gaseous BHCl2⁺, doublet, cation of: dichloroborane by ωB97X-D3(BJ) -> Hirshfeld charge on B 0.28 e, Hirshfeld charge on H 0.16 e, partial charge per Cl atom (Hirshfeld) 0.28 e, Hirshfeld spin density on B 0.13, Hirshfeld spin density on H 0.30, Hirshfeld spin on each Cl 0.30
gaseous BMe(NEtMe)⁻, singlet, anion of: (ethylmethylamido)(methyl)boron by ωB97X-D3(BJ) (remark: more diffuse functions might bind the anion more; the ion is at best metastable) -> Hirshfeld charge on B -0.39 e, total Hirshfeld charge of the methyl group -0.28 e, q_Hirshfeld(NEtMe) -0.32 e
gaseous B(vinyl)3⁺, doublet, cation of: trivinylborane by ωB97X-D3(BJ) -> Hirshfeld charge on B 0.23 e, least positive Hirshfeld charge on one vinyl ligand 0.14 e, most positive Hirshfeld charge on one vinyl ligand 0.32 e, Hirshfeld spin density on B 0.05, lowest Hirshfeld spin population on one vinyl ligand 0.00, highest Hirshfeld spin population on one vinyl ligand 0.48
gaseous BMe2I⁻, doublet, anion of: iododimethylborane by ωB97X-D3(BJ) (remark: the ion is at best metastable) -> Hirshfeld charge on B -0.13 e, net charge on each methyl ligand from Hirshfeld population analysis -0.24 e, Hirshfeld charge on I -0.38 e, Hirshfeld spin density on B 0.65, Hirshfeld spin population on each methyl ligand 0.12, Hirshfeld spin density on I 0.10